r2SCAN+rVV10 gives rhombohedral As3N in R-3m a formation energy per atom of 0.35 eV/atom. PBE0 predicts that monoclinic NaAlSi6OC4N14 in P21 has a formation energy per atom of -0.83 eV/atom.